Compound  Symmetry  Theory  Remark  Result
Ba3SrTe2O9  P-3m1, #164  r2SCAN  -  N(E_F) including spin-orbit coupling 0.01 per eV per atom
Hf4MnN2  Cmcm, #63  r2SCAN  -  average Bader volume per Hf atom 14.3 Å^3; average Bader volume per Mn atom 21.3 Å^3; average Bader volume per N atom 12.3 Å^3
AuS2O6F2  P-1  r2SCAN+rVV10  -  average electron effective mass 13.00 mₑ
Mg5In2  Cmcm, #63  r2SCAN  -  atomic volume 23 Å3/atom
Rb2KZnF6  I4/m  r2SCAN  -  real part of the dielectric function at 633 nm 2.0; Im(ε) at 633 nm 0.09
C6H3FeN2O5  C2/c, #15  r2SCAN+rVV10  -  ratio of bulk modulus to shear modulus 2.40; longitudinal speed of sound 4.58 km/s; shear wave velocity 2.37 km/s; mean sound speed 2.65 km/s; Debye temperature θ_D 366 K; minimum phonon thermal conductivity 1.1 W m⁻¹ K⁻¹
BaAu2SnSeS3  P1, #1  r2SCAN+rVV10  -  effective mass of holes in a direction inclined at 3° to [110] 0.34 mₑ; effective mass of holes in a direction inclined at 4° to [101] 0.56 mₑ; effective mass of holes in a direction inclined at 5° to [011] 1.8 mₑ
Fr2NaScF6  Fm-3m, #225  r2SCAN  -  elastic constant C11 53.3 GPa; elastic constant C12 31.8 GPa; elastic constant C44 24.5 GPa
Y6IrGe2  P-62m, #189  r2SCAN  -  Y 4d electron count per atom (filled states) 2.0; band center ε_4d − E_F of occupied Y states -1.87 eV; Ir 5d electron count per atom (filled states) 8.0; band center ε_5d − E_F of occupied Ir states -2.79 eV; Ge 4s electron count per atom (filled states) 1.4; band center ε_4s − E_F of occupied Ge states -8.41 eV
Mg3Au2Bi  P4/mmm, #123  r2SCAN  -  incompressibility 67 GPa
Ag2CuP4O12  C2/c, #15  HSE06  -  magnitude of the largest Cu magnetic moment within atomic spheres 0.80 μB
SrCuSn4  P21/m, #11  r2SCAN  -  ρλ along the worst axis 37.9 ×10⁻¹⁶ Ω m²
Ac2O2Se  P-3m1  r2SCAN  -  shortest Ac–O bond length 2.50 Å; shortest Ac–Se bond length 3.25 Å
BaCrF5  C2/c, #15  HSE06  -  calculated band gap E_g 5.0 eV
La2MgRh3Sn4  P-4m2, #115  r2SCAN  -  lightness (L*) 73; a* value -3; b* coordinate in CIELAB colour space 7; CIELAB chroma C* 8
TlTbW2O8  C2/c  r2SCAN shifted to the HSE06 gap  -  real part of the refractive index at 589 nm with the electric field 57° off the a axis 2.27; refractive index (589 nm, 16° from c) 2.29; refractive index along the b axis at 589 nm 2.34
PdBi  P63/mmc, #194  r2SCAN  -  ε_2 at 0.5 eV excluding the intraband (Drude) term 36; ε_2 at 0.75 eV excluding the intraband (Drude) term 49; ε_2 at 1 eV excluding the intraband (Drude) term 49; ε_2 at 1.25 eV excluding the intraband (Drude) term 39; ε_2 at 1.5 eV excluding the intraband (Drude) term 24; ε_2 at 2 eV excluding the intraband (Drude) term 14
HfTi3As2P2  P3m1, #156  r2SCAN  metallic, and in good metals electrons carry most of the heat  ratio of bulk modulus to shear modulus 1.53; longitudinal speed of sound 6.26 km/s; shear wave velocity 3.70 km/s; mean sound speed 4.10 km/s; Debye temperature θ_D 476 K; minimum phonon thermal conductivity 1.2 W m⁻¹ K⁻¹
Sc2HfSe4  Cmmm, #65  r2SCAN  -  N(E_F) including spin-orbit coupling 0.47 per eV per atom
La3MgC4  C2/m  r2SCAN  -  5d-projected local density of states at the Fermi level per eV per lanthanum atom 0.66; 4f-projected local density of states at the Fermi level per eV per lanthanum atom 0.12; 2p-projected local density of states at the Fermi level per eV per carbon atom 0.27
SrCuGa3  Cmcm, #63  r2SCAN  -  4d-projected local density of states at the Fermi level per eV per strontium atom 0.36; 3d-projected local density of states at the Fermi level per eV per copper atom 0.098; 4s-projected local density of states at the Fermi level per eV per gallium atom 0.053; 4p-projected local density of states at the Fermi level per eV per gallium atom 0.32
CuPtS4  C2/c, #15  r2SCAN+rVV10  -  Cu spin moment magnitude (with SOC) 0.18 μB
Tl2SrPuCl8  P-1, #2  r2SCAN+U  -  average partial charge on thallium by Bader partitioning 0.78 e; average partial charge on strontium by Bader partitioning 1.66 e; average partial charge on plutonium by Bader partitioning 2.30 e; average partial charge on chlorine by Bader partitioning -0.69 e
NiBi3Te  P21/m, #11  r2SCAN+rVV10  -  reflectance (λ = 450 nm) 57 %; reflectance (λ = 550 nm) 57 %; reflectance (λ = 633 nm) 54 %; reflectance (λ = 650 nm) 54 %
MnB2S4O16  P21/c, #14  r2SCAN+U  -  magnetic moment 0.0 μ_B/atom
CoRh2Pd  R3m, #160  r2SCAN  -  magnitude of C_Q(Pd) 13.7 MHz; highest-frequency Pd NQR line 4.11 MHz
Rb3PrPm2O6  C2/m, #12  r2SCAN  -  hole effective mass at 11 degrees from the crystallographic a direction 2.5 mₑ; m_h* along b 2.8 mₑ; m_h at 11° to the (001) plane normal 5.0 mₑ
SrAg2SiSe4  I222  r2SCAN+rVV10 shifted to the HSE06 gap  -  n_∞ 2.60; electronic dielectric constant 6.75; RI at 589 nm 2.84; long-wavelength birefringence 0.213; double refraction for 589 nm light 0.307; direct absorption onset at α = 1 μm⁻¹ 2.35 eV
SmBr2F  R3m, #160  r2SCAN+rVV10 shifted to the HSE06 gap  4f levels left out  direct absorption onset at α = 1 μm⁻¹ 5.12 eV; calculated offset of the absorption onset above the band gap 0.30 eV; direct absorption onset at α = 10 μm⁻¹ 6.17 eV; direct-transition absorption coefficient α(589 nm) 0.00 per μm; ideal solar conversion efficiency of a 0.5 micron thick PV cell without phonon-assisted absorption 0.0 %
Sr2InAlSe5  Cmc21, #36  r2SCAN+rVV10 shifted to the HSE06 gap  -  calculated offset of the absorption onset above the band gap 0.12 eV; direct absorption onset at α = 10 μm⁻¹ 2.95 eV; direct-transition absorption coefficient α(589 nm) 0.00 per μm; ideal solar conversion efficiency of a 0.5 micron thick PV cell without phonon-assisted absorption 16.0 %
Rb2KIF6  P-1, #2  r2SCAN  -  atomic volume 20 Å3/atom
Cs3Ag2O4  Cmcm, #63  r2SCAN  -  enthalpy of formation -0.9 eV atom⁻¹